Computed values

- pristine Pd(111), surface Pd atom (bonded to 9 Pd, and to C and W of the adsorbate; level with the adsorbate-free surface's top heavy atom) beside reacted W(CO)6 (split into C5O5W (on Pd) and CO (on Pd)), areal coverage of 0.95 per square nanometer: r2SCAN+rVV10 (remark: other products may be lower) length of the shortest palladium–palladium bond 2.66 Å, max. Pd-Pd bond distance 3.06 Å, Pd–C bond length to the adsorbate 2.19 Å, Pd–W bond length to the adsorbate 2.61 Å